Calculated properties

Ga3Al2Bi3Sb2 in C2, #5 / r2SCAN+D4 / energy of mixing from Ga3Al2Sb5 and Ga3Al2Bi5 in the C2 structure 6.977 meV/atom